Calculated properties

* Al2Ga3P5 [I-4m2], (100) surface, 3.9 Å film: GGA-PBE surface energy 0.63 J/m2
* TaN (tantalum(III) nitride) [P-62m, #189], (10-10) face, 7.5 Å thin film: GGA-PBEsol surface energy 2.97 J/m2
* Pt2Mo-type MoNi2 [Immm], (001) surface, 7.6 Å film: GGA-PBE (remark: doubtful: it includes the strain energy of another functional's geometry) surface energy 2.51 J/m2
* monoclinic lanthanum orthotantalate, (001) face, 11.4 Å thin film: DFT-LDA surface energy 1.15 J/m2
* FeCo4 [I4/mmm], (110) surface, 5.2 Å film: revPBE (remark: doubtful: it includes the strain energy of another functional's geometry) surface energy 2.52 J/m2
* fluorite CdF2 [Fm-3m], (111) surface, 9.5 Å film: PET-MAD-S 1.6+D3(BJ) (machine-learned potential) surface energy 0.62 J/m2
* GeSi$_{2}$C$_{2}$Sn [P3m1, #156], (11-20) face, 3.5 Å thin film: r2SCAN meta-GGA surface energy 0.88 J/m2
* PtCoO2 [R-3m], (11-20) surface, 4.2 Å film: GGA-PBEsol surface energy 1.96 J/m2
* t-hafnium(IV) oxide, (100) face, 8.9 Å thin film: revPBE surface energy 1.24 J/m2
* BN [F-43m], (110) surface, 9.0 Å film: PET-MAD-S 1.6 (machine-learned potential) surface energy 2.90 J/m2
* IrPtGe2 [Pmn21], (100) surface, 7.3 Å film: DFT-LDA surface energy 1.87 J/m2
* CsCd4P3 [R-3m], (11-20) surface, 10.9 Å film: GGA-PBEsol surface energy 0.45 J/m2
* Sn$_{2}$CdSeTe$_{2}$ [P2$_{1}$/m, #11], (010) face, 8.8 Å thin film: GGA-PBE surface energy 0.12 J/m2
* Pb$_{4}$S$_{3}$Se [R-3m, #166], (10-10) face, 3.6 Å thin film: DFT-LDA surface energy 0.59 J/m2
* austenite (elemental iron), (001) face, 3.5 Å thin film: PET-OMat-S (machine-learned potential) (remark: not the ground state) surface energy 2.37 J/m2; vs experiment: Fe (γ, Fm-3m): mean surface energy 2.1 J/m² (polycrystal)
* TaTiC$_{2}$ (tantalum titanium carbide) [P4/mmm, #123], (110) face, 4.4 Å thin film: PET-MAD-S 1.6 (machine-learned potential) surface energy 2.00 J/m2
* NaNbO2 [P63/mmc], (11-20) surface, 7.4 Å film: SevenNet-0 (machine-learned potential) surface energy 1.46 J/m2
* B3 magnesium monoxide, (110) face, 8.0 Å thin film: DFT-LDA surface energy 1.60 J/m2; vs experiment: MgO (phase not stated): surface energy 1.2 J/m² (single crystal, 77 K, approximate mean effective surface energy to initiate cleavage, pre-cracked and tested at -196 C, double-cantilever beam cleavage)
* ZnSnO$_{3}$ (zinc tin trioxide) [C2/m, #12], (100) face, 19.0 Å thin film: GGA-PBE surface energy 0.60 J/m2
* Al$_{2}$SiO$_{5}$ [Cmcm, #63], (001) face, 4.5 Å thin film: PET-MAD-S 1.6+D3(BJ) (machine-learned potential) surface energy 2.20 J/m2
* orthorhombic iron ditelluride, (001) face, 7.7 Å thin film: GGA-PBEsol (remark: doubtful) surface energy 1.21 J/m2
* In (indium metal) [P6$_{3}$/mmc, #194], (0001) face, 8.1 Å thin film: GGA-PBEsol surface energy 0.39 J/m2; vs experiment: In (phase not stated): mean surface energy 0.674 J/m² (high temperature, printed temperature unit doubtful)
* InGa2As3 [I-4m2], (100) surface, 4.2 Å film: rVV10 surface energy 0.55 J/m2
* hexagonal dipalladium silicide, (10-10) face, 5.6 Å thin film: GGA-PBE (remark: doubtful: it includes the strain energy of another functional's geometry) surface energy 1.47 J/m2
* ZrCoNiSi$_{2}$ (zirconium cobalt nickel silicide) [I-4m2, #119], (100) face, 5.6 Å thin film: DFT-LDA (remark: doubtful: it includes the strain energy of another functional's geometry) surface energy 2.81 J/m2
* Na$_{2}$PbO$_{2}$ (sodium plumbite) [P2$_{1}$2$_{1}$2$_{1}$, #19], (010) face, 13.5 Å thin film: GGA-PBE (remark: doubtful: it includes the strain energy of another functional's geometry) surface energy 0.73 J/m2
* InAlO$_{3}$ (indium aluminum oxide) [Cc, #9], (010) face, 6.1 Å thin film: MACE-MPA-0 (machine-learned potential) surface energy 1.17 J/m2
* Ni$_{2}$Si (dinickel silicide) [Pnma, #62], (100) face, 4.9 Å thin film: PET-OMAD-S (machine-learned potential) surface energy 2.06 J/m2
* TaNb intermetallic [Cmme, #67], (010) face, 4.7 Å thin film: AM05 surface energy 2.62 J/m2
* B1 baria, (110) face, 6.0 Å thin film: PBE+D4 (remark: doubtful: it includes the strain energy of another functional's geometry) surface energy 1.10 J/m2
* ScBN$_{2}$ [C2/m, #12], (110) face, 7.8 Å thin film: MACE-MPA-0 (machine-learned potential) surface energy 0.21 J/m2
* Ruddlesden-Popper dibarium stannate, (001) face, 19.9 Å thin film: revPBE (remark: doubtful: it includes the strain energy of another functional's geometry) surface energy 0.33 J/m2